Computed values

## Cs1 S2 V1 in I4122
r2SCAN+rVV10 results
theoretical density: 3.20 g/cm3
energy relative to competing phases: 330 meV atom⁻¹
cohesive energy: 4.04 eV atom⁻¹

## Ca4 O2 Si1 in C2/m
r2SCAN results
theoretical density: 2.74 g/cm3
energy relative to competing phases: 44 meV atom⁻¹
cohesive energy: 4.72 eV atom⁻¹

## rocksalt lanthanum antimonide in Fm-3m
r2SCAN+rVV10 results
theoretical density: 6.21 g/cm3
energy relative to competing phases: -270 meV atom⁻¹
cohesive energy: 5.03 eV atom⁻¹
total DOS at the Fermi energy: 0.07 per eV per atom
expt.: cohesive energy = 913 kJ/mol (heats of formation)

## O6 Ru1 V2 in P21
r2SCAN+U results
theoretical density: 5.48 g/cm3
energy relative to competing phases: 7 meV atom⁻¹

## Ir1 O7 V2 in I4/mcm
r2SCAN+rVV10 results
theoretical density: 5.64 g/cm3
energy relative to competing phases: 262 meV atom⁻¹
cohesive energy: 5.53 eV atom⁻¹
total DOS at the Fermi energy: 0.25 per eV per atom

## N2 Ni1 Zr1 in Pnma
r2SCAN results
theoretical density: 6.02 g/cm3
cohesive energy: 5.87 eV atom⁻¹

## Si5 Ti2 in Fddd
r2SCAN results
theoretical density: 4.01 g/cm3
energy relative to competing phases: 173 meV atom⁻¹
cohesive energy: 4.97 eV atom⁻¹
total DOS at the Fermi energy: 0.41 per eV per atom

## Ge2 Ir1 O6 in P21/c
r2SCAN results
theoretical density: 8.17 g/cm3
energy relative to competing phases: 21 meV atom⁻¹
cohesive energy: 5.05 eV atom⁻¹

## C1 Ca1 F1 Sb1 in C2/m
r2SCAN results
theoretical density: 3.80 g/cm3
energy relative to competing phases: 357 meV atom⁻¹
cohesive energy: 4.79 eV atom⁻¹

## Pd1 Te2 Tl2 in Immm
r2SCAN+rVV10 results
theoretical density: 8.54 g/cm3
energy relative to competing phases: 47 meV atom⁻¹
cohesive energy: 3.15 eV atom⁻¹
total DOS at the Fermi energy: 0.13 per eV per atom

## Fe1 Hf2 In1 O6 in P21/c
r2SCAN+U results
theoretical density: 7.58 g/cm3

## O6 Ru1 Y2 in C2
r2SCAN results
theoretical density: 5.36 g/cm3
energy relative to competing phases: 63 meV atom⁻¹
cohesive energy: 6.08 eV atom⁻¹
total DOS at the Fermi energy: 0.13 per eV per atom